First-principles data

rev-vdW-DF2 run on CH3CH2I coadsorbed with EtCp on Rh(111) (EtCp preadsorbed at 1.9 nm⁻²), simulation cell of 1.57 nm² in the surface plane (remark: this method missed its lab check on clean surfaces; the clean surface's cell may differ in width) finished: change in adsorption energy from the clean surface (positive if weaker) = 0.21 eV
r2SCAN+rVV10 run on (010) β-Ga2O3 hydroxylated to 5.8 bridging and 5.8 terminal OH/nm², Zn atom (bonded to 4 O of the surface) of the adsorbed product of the step O-H* + O-ZnEt* → (O)2Zn* + C2H6 (earlier: ZnEt2 binds at O-H and loses Et as C2H6), adsorbate coverage of 0.73 per nm² (remark: the product may have lower forms) finished: shortest bond length Zn-O (to the surface) = 1.91 Å, longest bond length Zn-O (to the surface) = 1.98 Å, height above the adsorbate-free surface's top heavy atom = -0.5 Å
RPBE+D4 run on C diffusion along the coincidence interface of Ru(0001) with two sheets of graphene, lattice-matched at 13:16 surface cells with a 13.9° twist, mismatch strain of -1% and -1% taken up by graphene (remark: the same calculation in r2SCAN missed its lab check; an idealized interface; its electronic state is unsure; its dispersion energy is unsure) finished: segregation energy from its most stable site in bulk Ru (negative if bound) = -0.41 eV
LDA run on Pr-substituted m-phase Hf0.5Zr0.5O2 (P21/c) with a Pr cation fraction of 18.8% and a compensating O-vacancy fraction of 4.69%, σ = 0, single SQS configuration, Hf13Zr13Pr6O61 finished: mean static permittivity (at fixed strain) = 18.9, lowest principal static permittivity (at fixed strain) = 16.5, middle principal static permittivity (at fixed strain) = 19.2, highest principal static permittivity (at fixed strain) = 21.1
r2SCAN on r2SCAN+rVV10 geometries run on free-standing (112) slab of tetragonal (P42/nmc) HfO2 with 8 cation layers, 3 O removed from each face of the 36 Å² slab cell with 2 F added for each one, indexed using cell edges of 3.6, 3.6 and 5.2 Å (remark: not checked against measurements; it may have no barrier to the lower form; only metastable) finished: surface energy (mean of both faces, relative to the crystal and free HF and H2O at 0 K) = -1.14 J/m2, energy relative to the bulk monoclinic (P21/c) phase and free HF and H2O at 0 K = -174.5 meV per cation, magnitude of the difference between its faces' vacuum levels = 0.05 eV
HISS run on wurtzite AlN, Sr incorporated on the Al sublattice, M_tot = 2 μ_B at q = +1, M_tot = 1 μ_B at q = 0 (remark: this method missed its lab check) finished: transition level above valence band (+1/0) = 1.19 eV, transition level below conduction band (+1/0) = 5.43 eV
rev-vdW-DF2 run on SiCl on Si-precovered (15.3 nm⁻²) Ni-terminated δ-Ni2Si(100), b<a<c, simulation cell of 1.05 nm² in the surface plane (remark: the surface itself rearranges) finished: net Bader charge on the adsorbate = -0.11 e, work function change on adsorption = 0.17 eV, highest harmonic wavenumber of the adsorbate = 525 cm-1
r²SCAN run on GaP [F-43m], As on Ga's site at the Ga core of the Lomer edge dislocation, Burgers vector 1/2⟨110⟩, line along ⟨110⟩, glide plane (001), core structure: 5/7 ring, one defect per 15.4 Å of line (remark: this method missed its lab check in Si; includes the potential of a charged line, which depends on the cell; the crystal between the cell's cores is strongly sheared) finished: binding energy to the dislocation (positive if they attract, Fermi level at mid-gap, charge +2 at the core and +1 in the bulk) = 1.96 eV, binding energy to the dislocation (positive if they attract, charge +2) = 2.45 eV, binding energy to the dislocation (positive if they attract, charge +1) = 1.29 eV
rev-vdW-DF2 run on bare (0001)-oriented Ru, band of the skeletal bend at CH bonded to two C and Ru (mixed with the bend of CH bonded to two C and Ru; the 2nd highest in wavenumber of 4 such; one mode per cell) at the reacting site after the step RuCp2 → C10H9Ru* + H* (RuCp2 dissociates at a C-H bond of a ring), lateral cell size 1.0 nm² (remark: not checked against measurements; the product may have lower forms) finished: infrared intensity (per cell, field normal to the surface) = 0.0 km/mol
PBEsol on HSE06 geometries run on A-La2O3, Zn incorporated on the La sublattice, charge -2, spin 1/2, about Cs symmetry, nucleus: La with 7 O at 2.34 to 2.76 Å, 6.16 Å from the atom with the most spin (remark: this charge is never the stable one) finished: net spin on the atom (in its Voronoi cell) = 0.004 electrons
HSE run on C [Fd-3m], Ru on C's site, charge +1, spin 1/2, about D2d symmetry, nucleus: C with 4 C at 1.52 to 1.56 Å, 2.57 Å from the atom with the most spin, mean of 4 alike finished: isotropic ¹³C hyperfine coupling a = 30.3 MHz, axial ¹³C hyperfine coupling b (A∥ = a + 2b) = 3.98 MHz, net spin on the atom (in its Voronoi cell) = 0.028 electrons, net s spin on the atom (in its PAW sphere) = 0.005 electrons, net p spin on the atom (in its PAW sphere) = 0.018 electrons
BEEF-vdW on rev-vdW-DF2 geometries run on bare tetragonal SrTiO3(001), SrO-ended, ordered monolayer of the phosphonic acid C6H7O3P (R-PO(OH)2 → RPO3H* + H*, R = phenyl, H* on a surface anion) (remark: this kind of calculation missed its lab check; at one density or more, protons moved, so the layer isn't quite the equation's product; at one density or more, includes a rearrangement of the surface) finished: packing density with the lowest energy per molecule (out of 2.2, 3.3 and 4.95) = 2.20 molecules/nm²
RPBE at r2SCAN's lattice run on α-quartz GeO2 [P3_121], complex of P incorporated on the Ge sublattice and Y incorporated on the Ge sublattice, charge 0, C1 symmetry, local vibrational mode: the 2nd highest of 9, mainly a stretch of O-P (remark: its lab check passed, but had no case like this) finished: harmonic wavenumber = 1023 cm-1
HSE06 on r2SCAN geometries run on amorphous mixed oxide of indium, gallium and zinc in the atomic proportions 4:1:1, O atom (bonded to 1 In, 1 Ga and 2 Zn at 1.90 to 2.14 Å), defect-free, melt-quenched sample 7 (remark: such values missed their lab check; a learned potential made the glass) finished: quadrupole coupling C_Q of ¹⁷O = 3.11 MHz
DD-PBE0 on HSE06 geometries run on zircon (ZrSiO4), complex of F incorporated on the O sublattice and P incorporated on the Si sublattice, charge -1, spin 1/2, about C1 symmetry, nucleus: O with 1 Si at 1.62 Å and 2 Zr at 2.21 to 2.24 Å, 5.65 Å from the atom with the most spin (remark: this charge is never the stable one) finished: isotropic ¹⁷O hyperfine coupling a = -7.50 MHz, axial ¹⁷O hyperfine coupling b (A∥ = a + 2b) = -0.55 MHz, net spin on the atom (in its Voronoi cell) = 0.009 electrons
DD-PBE0 run on amorphous indium gallium oxide (In:Ga = 1:5 in atomic ratio) with interstitial hydrogen, realization no. 1 of the 180-atom cell, electron chemical potential at the CBM, atomic reference ½H2 (remark: a learned potential made the glass; not checked against measurements; includes a lasting rearrangement of the glass) finished: formation energy at the most stable site (charge -1, as a hydroxyl beside two trapped electrons) = -0.14 eV
HSE run on tantalum occupying one tungsten site in a single layer of 2H-WS2 in vacuum with both in-plane lattice constants expanded by 4% (remark: a lower bound, as the guest's own compounds aren't counted; not checked against measurements) finished: formation energy when neutral (W-rich, with Ta from bcc Ta) = -1.16 eV, formation energy when neutral (S-rich, with Ta from bcc Ta) = -3.75 eV
TASK run on interstitial O near the interface of SiO2 on the polar faces of Al0.25Ga0.75N, 2.4 Å into the Al0.25Ga0.75N from interface 2, the N face, (000-1), of Al0.25Ga0.75N against SiO2, bonded to 2 Al + 2 Ga at charge +2, bonded to 2 Al + 1 Ga at charge -2 (remark: one site in one model; a metastable level in HSE06; includes a wider rearrangement of the stack; not converged with the cell's size; an unsure charge correction; the same calculation in HSE06 missed its lab check) finished: transition level above valence band of Al0.25Ga0.75N (-1/-2) = 1.21 eV
r²SCAN run on amorphous indium zinc oxide with an atomic In:Zn ratio of 5:1, O atom (bonded to 3 In; 3.15 Å from the defect) at an O vacancy (charge 0; the missing O was bonded to 2 In and 2 Zn; nearest metals In at 1.6 Å, Zn at 1.9 Å, In at 2.2 Å, Zn at 2.7 Å and In at 3.8 Å) (remark: such values missed their lab check; a learned potential made the glass; it may ionize in a larger cell) finished: quadrupole coupling C_Q of ¹⁷O = 2.73 MHz, field-gradient asymmetry η = 0.89
HSE run on alpha-GaN, complex of Ca incorporated on the Ga sublattice and Li incorporated on the Ga sublattice, charge -2, spin 1/2, about Cs symmetry, nucleus: N with 2 Ga at 1.90 Å, 1 Li at 2.07 Å and 1 Ca at 2.19 Å, with the most spin finished: principal ¹⁴N hyperfine value (smallest in size) = -9.42 MHz, principal ¹⁴N hyperfine value (middle in size) = -9.43 MHz, principal ¹⁴N hyperfine value (largest in size) = 104 MHz, core-polarization part of the isotropic ¹⁴N hyperfine coupling = -38.0 MHz
DD-r2SCAN run on alpha-Al2O3 [R-3c], Na on Al's site, net spin 2 μB at charge +2 and 3 μB at charge +1, in a metastable form at charge +1 (remark: the spin is unsure; a lower electronic state was found; such values missed their lab check) finished: emission width at 0 K (electron capture at charge +2) = 1.59 eV
DD-r2SCAN run on 4H-SiC [P63mc], P on Si's site next to a vacancy of Si, on the hexagonal site of Si and the quasi-cubic site of Si, net spin 2 μB at charge -1 and 1 μB at charge -2 (remark: from an extrapolated curve; such barriers missed their lab check, and real ones can be far lower) finished: classical capture barrier from the configuration-coordinate curves (electron capture at charge -1) = 0.38 eV
r²SCAN run on H-decorated V_Si near the Si4O5N2/Si(001) interface, 1.0 Å deep in Si, measured from interface 1 (remark: one site in one model; the passivant doesn't stay bonded at the defect; the defect moves or rebonds away from this site; the same calculation in HSE06 missed its lab check) finished: transition level above valence band of Si (+1/0) = 0.51 eV
r²SCAN run on Al,Gd-codoped polar orthorhombic (Pca2_1) HfO2 with Al on 6.25% and Gd on 6.25% of the cation sites and compensating vacancies on 3.12% of the O sites, σ = 0, single SQS configuration, Hf28Al2Gd2O62 (remark: not checked against measurements; the polar phase is strongly distorted; the cell is held, and may deform if free) finished: mean optical permittivity = 4.55
PBEsol on HSE06 geometries run on α-quartz SiO2, complex of N incorporated on the O sublattice and a Li interstitial, charge -1, spin 1/2, about C1 symmetry, nucleus: Si with 4 O at 1.66 to 1.74 Å, with the most spin (remark: this charge is never the stable one; the isotropic part lacks core polarization) finished: isotropic ²⁹Si hyperfine coupling a = -889 MHz, axial ²⁹Si hyperfine coupling b (A∥ = a + 2b) = -32.3 MHz
r²SCAN run on amorphous Ga-Zn oxide (Ga:Zn = 1:5), Zn atom (with a share of the trapped electrons; neighbours O at 1.95, 1.99 and 1.99 Å; nearest metal Zn at 2.38 Å; 2.07 Å from the defect) at an O vacancy (charge 0; the missing O was bonded to 5 Zn; nearest metals Zn at 1.9 Å, Zn at 2.0 Å, Zn at 2.1 Å, Zn at 2.4 Å and Zn at 2.6 Å) (remark: a learned potential made the glass) finished: gain of s electrons in the atom's sphere (relative to the same atom without the defect) = 0.06
r2SCAN + transition-state theory with a kT/h prefactor run on vacant oxygen site near the boundary between amorphous SiO2 and the (-201) face of β-phase Ga2O3, 5.1 Å into the amorphous SiO2 from interface 1, total charge +1, reaction: Si-H-Si → Si-Si + H on a nearby anion (remark: one path at one site in one model; not checked against measurements) finished: log10 of the zero-point-corrected forward rate per second (at 125 °C) = -16.9, log10 of the zero-point-corrected forward rate per second (at 400 °C) = -4.5
LDA run on rocksalt MgO/ZnO (110) superlattice, 2 and 1 cation planes in turn, stress-free, space group Immm, pseudocubic axes a ≤ b, single domain at 0 K and fixed strain (remark: not checked against measurements; r2SCAN+rVV10 misses the rise in permittivity seen in real (Be,Mg)O films) finished: permittivity between fields of ±1 MV/cm (normal to the layers) = 12.2, polarization induced by 1 MV/cm (normal to the layers) = 0.99 μC/cm², energy density stored at 1 MV/cm (normal to the layers) = 0.50 J/cm³
ωB97M-V/SMD//B3LYP-D4 run on Si–Si bond scission in SiH3-SiH3 (Si cluster model) by aqueous HF2⁻, no further explicit waters, etchant at 1 mol/L, associative path (remark: this method missed its lab check; with so few waters the separated reactants lie too high, so the etchant seems too reactive) finished: Gibbs energy of the reactant complex relative to the separated reactants (25 °C) = 23.7 kJ/mol, Gibbs energy of the first transition state relative to the separated reactants (Si-F forms, 25 °C) = 67.7 kJ/mol, Gibbs energy of the intermediate relative to the separated reactants (adduct, 25 °C) = 50.7 kJ/mol, Gibbs energy of the second transition state relative to the separated reactants (Si-Si breaks and H transfer, 25 °C) = 70.9 kJ/mol, Gibbs energy of the product complex relative to the separated reactants (25 °C) = -94.6 kJ/mol
BEEF-vdW on rev-vdW-DF2 geometries run on uncoated RuAl(110) substrate, ordered monolayer of the thiol C6HF5S (R-SH → RS* + ½ H2, R = pentafluorophenyl) (remark: not checked against measurements; r2SCAN+rVV10's magnetism here may be an artefact; a small difference, which magnifies errors; at one density or more, a packing with broken molecules is lower, so the layer may not last) finished: reaction energy per added molecule (on going from 2.66 to 3.19 per nm², negative if favourable) = -1.6 eV, reaction energy per added molecule (on going from 3.19 to 3.99 per nm², negative if favourable) = -1.5 eV
r²SCAN run on amorphous InGaZnO4 with a low mass density of 5.53 g cm⁻³, O atom (bonded to 3 In and 1 Zn; 3.25 Å from the defect) at an O vacancy with one H 2.6 Å away (charge -1; as H on metal; the missing O was bonded to 2 In and 1 Zn; the metals nearest to the vacant site are In at 1.5 Å, In at 1.9 Å, Zn at 3.3 Å, Zn at 3.4 Å and Zn at 3.5 Å) (remark: such values missed their lab check; a learned potential made the glass; the structure isn't a minimum in HSE06; metals trap two of the electrons, and in HSE06 such forms are almost never as stable as charge +1) finished: quadrupole coupling C_Q of ¹⁷O = -1.43 MHz, field-gradient asymmetry η = 0.65
harmonic transition-state theory on optB88-vdW//rev-vdW-DF2 run on dissociation of adsorbed SiCl4 into SiCl3* and Cl* on the Ru/Si-terminated (110) surface of CsCl-type RuSi at a F precoverage of 12.3 nm⁻², simulation cell of 0.97 nm² in the surface plane (remark: the same calculation in rev-vdW-DF2 missed its lab check on clean surfaces' barriers; the surface itself rearranges; the layer rearranges into a lower form than its reference; an adsorbed state may be short-lived; the layer has a lower arrangement that the search missed; counts from the reactant's rearranged layer; the top may be too high, as its layer is in a higher form than the reactant's; may include a further rebuilding of the surface; only an estimate, as no saddle converged; DFT didn't follow the whole path) finished: log10 of the forward rate constant in s⁻¹ (200 °C) = -27.8, log10 of the forward rate constant in s⁻¹ (300 °C) = -21.1, log10 of the forward rate constant in s⁻¹ (400 °C) = -16.4